DFT results

r²SCAN+rVV10//rev-vdW-DF2 predicts that CH3Br adsorbed on Si-terminated TaSi2(10-12) (remark: the same calculation in rev-vdW-DF2 missed its lab check on binding energies) has a harmonic free energy of adsorption at 10 Pa (200 °C) of 0.63 eV, a harmonic free energy of adsorption at 10 Pa (300 °C) of 0.85 eV and a harmonic free energy of adsorption at 10 Pa (400 °C) of 1.07 eV.
transition-state theory on ωB97M-V//r²SCAN+rVV10 predicts that the reaction O-H* + Mo(MeCp)(CO)2(NO) → O-Mo(CO)2(NO)* + MeCpH (Mo(MeCp)(CO)2(NO) = dicarbonyl(methylcyclopentadienyl)(nitrosyl)molybdenum) at a full inhibitor layer of acetylacetone (enol) (bound by Hacac + OH* → C5H7O2* + H2O; 3.6 per nm²), less one molecule per cell, on non-crystalline Al2O3 with 7.2 surface OH groups per square nanometer (1.11 nm² cell, gas at 10 Pa) (remark: not checked against measurements; one patch of a glass that a learned potential made; the slab has a lower form; with estimated vibrations) has a log10 of the net rate per site in s⁻¹, ignoring competing reactions (150 °C) of -18.0, a log10 of the net rate per site in s⁻¹, ignoring competing reactions (250 °C) of -15.0 and a log10 of the net rate per site in s⁻¹, ignoring competing reactions (350 °C) of -12.9.
HSE06 hybrid DFT predicts that manganese replacing zinc in wurtzite OZn (P6_3mc, No. 186) (charge +2, spin 3/2, about Cs symmetry, nucleus: Zn with 4 O at 1.93 to 2.13 Å, 3.32 Å from the atom with the most spin, mean of 2 alike) (remark: the isotropic part lacks core polarization) has a principal ⁶⁷Zn hyperfine value (smallest in size) of 1.91 MHz, a principal ⁶⁷Zn hyperfine value (middle in size) of 2.00 MHz and a principal ⁶⁷Zn hyperfine value (largest in size) of 2.55 MHz.
DFT (PBEsol) predicts that a 4-atom Ta cluster on W(110) (lowest form found, unreacted with the surface) (remark: the same calculation in r2SCAN+rVV10 missed its lab check) has a binding energy per atom against isolated adatoms (positive if bound) of 0.58 eV, an energy to detach one atom as an isolated adatom of 0.98 eV, an energy per atom relative to the bulk metal of 0.41 eV, a binding energy per atom against free atoms (positive if bound) of 8.52 eV and an energy to split into adsorbed clusters of 2 and 2 atoms of 1.36 eV.
r²SCAN-D4/SMD//B3LYP-D4 with no outer waters and a literature proton hydration energy predicts that the reaction [Cu(C2O4)(H2O)4](aq) ⇌ [Cu(C2O4)(OH)(H2O)2]⁻(aq) + H2O + H⁺(aq) (ligand, in any protonation state: oxalate) (remark: the same calculation in ωB97M-V/SMD missed its lab check; the method's mean absolute error on like measurements is 4.0 log units) has a pKa at 25 °C of 8.2.
r²SCAN+rVV10 with PBEsol's Born charges and ε∞ predicts that a perovskite BaTiO3 supercell of 8 formula units with 2 Ti replaced by Y and 1 O removed (lowest arrangement found, stress-free, space group P1, pseudocubic axes a ≤ b ≤ c, single domain at 0 K and fixed strain) (remark: this method missed its lab check) has a mean static permittivity of 25.0, a static permittivity along a of 24.7, a static permittivity along b of 24.7 and a static permittivity along c of 25.7.
r²SCAN+rVV10//rev-vdW-DF2 gives the elementary step *Al(CH3CH(CH2)CH3)I → *Al(CH3CH(CH2)CH3) + *I on the Al termination of Al3Ti(110) (remark: this method puts whole depositions too far uphill) a reaction energy (each species adsorbed separately) of 0.11 eV.
r2SCAN meta-GGA predicts that an ordered alloy with C on 1 of 8 Ga sites in GaAs (F-43m) (neutral Ga7CAs8 cell of symmetry F-43m, in tension along [111], other stresses relaxed) (remark: the structure may change to another form before the highest stress; run without spin, though a magnetic state lies lower at the highest stress) has a true tensile stress (at 11.6% tensile strain) of 7.76 GPa, a true tensile stress (at 11.9% tensile strain) of 7.97 GPa, a true tensile stress (at 12.5% tensile strain) of 8.27 GPa, a true tensile stress (at 15% tensile strain) of 9.40 GPa, a true tensile stress (at 17.5% tensile strain) of 9.99 GPa and a true tensile stress (at 20% tensile strain) of 10.2 GPa.
ωB97M-V/C-PCM//B3LYP-D4 gives the aqueous cleavage of the Si-O bond of Si(OH)F2-OSiH3 (a cluster model of SiO2) by acid hydrolysis with H3O⁺ (3 further explicit waters, etchant at 1 mol/L, associative path) (remark: this method missed its lab check; in ωB97M-V/SMD it lies below a neighboring minimum, so is no barrier from that side; probably too high, as the hydronium must stay beside the bond) a Gibbs energy of the third transition state relative to the separated reactants (H transfer, 25 °C) of 77.2 kJ/mol.
r2SCAN meta-GGA predicts that a Zn atom (bonded to 4 O at 1.86 to 2.06 Å) in non-crystalline Ga-Zn oxide of metal composition Ga:Zn = 1:5 (defect-free, quenched sample 2) (remark: such values missed their lab check; a learned potential made the glass) has a quadrupole coupling C_Q of ⁶⁷Zn of 26.9 MHz and a field-gradient asymmetry η of 0.39.
ωB97M-V//r²SCAN+rVV10 gives aniline adsorbed on hydroxylated monoclinic ZrO2(-111), with 4.5 bridging OH per nm² (coverage 0.75 per nm², intact) (remark: not checked against measurements; a bond of the surface opens) an adsorption energy (negative if bound) of -1.59 eV.
r2SCAN meta-GGA predicts that L12 Ir3Ta (remark: not checked against measurements) has a ballistic conductance per area (across the (001) plane) of 0.560 ×10¹⁵ S/m², a ballistic conductance per area (across the (110) plane) of 0.531 ×10¹⁵ S/m², a ballistic conductance per area (across the (111) plane) of 0.542 ×10¹⁵ S/m² and a ballistic conductance per area (mean over all planes) of 0.545 ×10¹⁵ S/m².